First-principles data

Ra3BiMn3N3 in Fmmm
functional: r2SCAN
energy of formation: -0.56 eV per atom

SrLa2Nb2O9 in R32
functional: r2SCAN
energy of formation: -3.32 eV per atom